DFT results

With r2SCAN ΔSCF, we obtain for an O atom (neighbours Ga at 1.88 Å (which has 4 O), In at 2.22 Å (5 O), In at 2.26 Å (5 O); 3.93 Å from the defect) at an O vacancy holding one H (charge +1; as H on metal; the missing O was bonded to 4 In; nearest metals In at 2.0 Å, In at 2.3 Å, In at 2.4 Å, In at 2.5 Å and In at 3.3 Å) in amorphous In-Ga oxide (In:Ga = 2:1) (remark: not checked against measurements; a learned potential made the glass; includes a lasting rearrangement of the glass; without the cell's charged background, about 0.2 eV higher per unit of positive charge) an O 1s core-level shift (CLS) from the mean O binding energy in the pristine film of -0.30 eV. Calculations on a substrate-free ZrO₂ film with a thickness of 6 cation layers, cut parallel to the (010) plane of the polar Pca21 crystal (c-polar, 2×1, unterminated surfaces, Ti for Zr at 1 per 54 Å² cell, dopants sited in the second cation layer) with PBEsol on r2SCAN+rVV10 geometries (remark: the same calculation in r2SCAN+rVV10 missed its lab check) yield a segregation energy relative to the slab center (negative = favorable) of -0.344 eV per Ti. Calculations on substitutional hafnium on the aluminum site in zinc-blende aluminum antimonide (q = +1, no scattering by free electrons or holes) with PBEsol (partly with r2SCAN force constants) + T-matrix and Boltzmann transport (remark: the same calculation in r2SCAN missed its lab check on dopants that give free carriers; the defect's scattering is probably a little low) yield a defect concentration for a 10% reduction in lattice thermal conductivity at 300 K of 1.8e+18 cm⁻³ and a defect concentration for a 50% reduction in lattice thermal conductivity at 300 K of 4.3e+19 cm⁻³. With HSE06 on r2SCAN geometries, we obtain for a Zn atom (bonded to 4 O; 2.63 Å from the defect) at interstitial H (charge -1; as a hydroxyl; nearest metals Zn at 2.2 Å, Zn at 2.2 Å, Zn at 2.6 Å, In at 2.7 Å and In at 2.9 Å) in amorphous In-Zn-O with In:Zn = 1:2 (remark: such values missed their lab check; a learned potential made the glass; it may ionize in a larger cell; metals trap two of the electrons, and in HSE06 such forms are almost never as stable as charge +1) a ⁶⁷Zn quadrupolar coupling constant C_Q of -20.8 MHz. With r2SCAN on r2SCAN+rVV10 geometries, we obtain for reacted SiF4 (split into F3Si (on Ga and O) and F (on Ga)) on beta-Ga₂O₃ (010) (clean surface) (adsorbed at a surface density of 0.73 × 10¹⁴ per cm²) (remark: the surface is metastable, as it has a lower form; other products may be lower) a ΔE_vac relative to the adsorbate-free surface of 0.08 eV. Calculations on the reaction AlHI2* → AlI2* + H* on Al/Cu-terminated θ-CuAl2(101) with harmonic transition-state theory on r2SCAN+rVV10//rev-vdW-DF2 (remark: the same calculation in rev-vdW-DF2 missed its lab check on barriers) yield a 200 °C forward rate constant, log10(k/s⁻¹) of 10.0, a 300 °C forward rate constant, log10(k/s⁻¹) of 10.5, a 400 °C forward rate constant, log10(k/s⁻¹) of 10.8, a log10 of the reverse rate coefficient in s⁻¹ per surface site at 300 °C, for unit coverages of the reacting species of 9.5 and a log₁₀ of the surface reaction probability per collision from the gas phase at 300 °C of 0.0. With harmonic transition-state theory on RPBE//rev-vdW-DF2, we obtain for the reaction SiH₃CH₃* → SiH₂CH₃* + H* on Ni-terminated δ-Ni₂Si(100) (axes b < a < c) precovered with 5.7 Cl per nm² (slab cell with a surface area of 1.05 nm²) (remark: the saddle is mainly another motion than the bond's breaking) a 200 °C forward rate constant, log10(k/s⁻¹) of 8.2, a 300 °C forward rate constant, log10(k/s⁻¹) of 9.1, a 400 °C forward rate constant, log10(k/s⁻¹) of 9.7 and a log10(sr) at 300 °C, with sr the reactive sticking coefficient without blocking by the layer of -3.2. Calculations on substitutional vanadium on the zinc site in cubic Zn₃MgSe₄ in P4̄3m (atomically ordered alloy, growth limit most favourable to defect formation, vanadium and zinc chemical potentials of -0.44 and 0 eV, respectively, measured from the elements) with r2SCAN with HSE06 band edges (remark: an unsure finite-size correction; not checked against measurements) yield an E_f(q = +3, EF = E_VBM) of 0.11 eV. Calculations on a single Ta adatom on uncoated MgO(100) with r2SCAN+rVV10 (remark: this method missed its lab check on metal adatoms; functionals disagree on its spin) yield an E_ads (vs. isolated atom, negative = bound) of -1.940 eV. Calculations on the reaction Ta-O + CH3OH → Ta-OCH3 + H-O of one molecule with one Ta-O bond in amorphous phase of Ta₂O₅ (at one 1.97 Å bond selected for low transition-state and product energies, attacked Ta coordinated by 6 O, leaving O by 2 Ta, Ta–O–Ta angle 171°) with rev-vdW-DF2 on r2SCAN+rVV10 geometries (remark: barely checked against measurements; a learned potential made the glass; other bonds change too; probably about 0.2 eV too low, to judge by coupled cluster on molecules; the search is unsure in glasses with a metal; the attacked bond doesn't fully break) yield an ETS (vs. free gas + empty glass) of 0.37 eV and an Ea (from the molecule's lowest state next to the bond) of 0.36 eV. Calculations on MoO₂Cl₂ + CH₃SH → MoO₂(CH₃S)Cl + HCl (gas-phase protonolysis) with transition-state theory with Eckart tunneling on PW6B95-D3(BJ)//ωB97X-D3(BJ) (remark: the same calculation in ωB97M-V missed its lab check on rates) yield a log₁₀ of the second-order rate constant (cm³ molecule⁻¹ s⁻¹) in the infinite-pressure limit at 100 °C of -22.3, a log₁₀ of the second-order rate constant (cm³ molecule⁻¹ s⁻¹) in the infinite-pressure limit at 200 °C of -20.7, a log₁₀ of the second-order rate constant (cm³ molecule⁻¹ s⁻¹) in the infinite-pressure limit at 300 °C of -19.5 and a log₁₀ of the second-order rate constant (cm³ molecule⁻¹ s⁻¹) in the infinite-pressure limit at 400 °C of -18.7. With harmonic transition-state theory on r2SCAN+rVV10//rev-vdW-DF2, we obtain for the bond-breaking step MoO₂Cl₂* → MoOCl₂* + oxygen adatom on molybdenum (110) with a preadsorbed C₂H₅ density of 3.6 nm⁻² (slab cell with a surface area of 1.12 nm²) (remark: the same calculation in rev-vdW-DF2 missed its lab check on clean surfaces' barriers; the layer rearranges into a higher form than its reference, and a lower one may exist; may be too fast, as any rise to the separated fragments isn't counted) a log10(sr) at 300 °C, with sr the reactive sticking coefficient without blocking by the layer of 0.0. Calculations on ZrO₂:Y,Gd (P21/c monoclinic), Y on 3.12% and Gd on 3.12% of cation sites, compensating vacancies on 1.56% of O sites (0 GPa, Zr₃₀YGdO₆₃ quasirandom supercell, single configuration) with HSE06 on r2SCAN+rVV10 geometries (remark: not checked against measurements; 4f levels left out) yield a HOMO energy relative to the polar Pca2_1 phase, anion-aligned of 0.01 eV and an anion-aligned conduction band edge, with the polar Pca21 phase's conduction band edge as zero of 0.36 eV. With r2SCAN ΔSCF on r2SCAN+rVV10 geometries, we obtain for a Ga atom (in C4H10Ga; bonded to 2 C, and to 2 O of the surface) of reacted GaEt3 (split into C4H10Ga (on O) and C2H5 (on Zn)) on ZnO(0001) (wurtzite, hydroxylated, 5.6 bridging OH/nm²) (adsorbed at a surface density of 0.92 × 10¹⁴ per cm²) (remark: its lab check passed, but had no case like this; the slab has an unscreened polarization field; the slab's own field lowers the top's lines by roughly 0.2 eV against the substrate's; its calibration, in a metal, may not carry over; other products may be lower) a BE(Ga 2p3/2) relative to E_vac of the surface prior to adsorption (single-line experimental calibration) of 1119.80 eV. Calculations on vacancy-assisted beryllium migration in orthorhombic rhodium silicide in Pnma (Si-site species + V_Si pair, cell setting with b < a < c) with RPBE on r2SCAN geometries (remark: not checked against measurements) yield an Eb(solute–vacancy), with Eb > 0 for attraction of 0.06 eV. With rev-vdW-DF2, we obtain for the first-order saddle point for H diffusion into the ferromagnetic Co(0001) surface (14.7 hydrogen adatoms per square nanometer (7 per cell), all left on the surface but the most weakly bound, which is between its best surface site and its best buried site no deeper than 2.15 Å) (remark: the saddle leads to a state with another adatom moved) a wavenumber ν̃ of the lower of two localised H modes across the path in a static lattice of 1672 cm⁻¹ and a H vibrational frequency (higher of two transverse modes, frozen lattice) of 1730 cm⁻¹.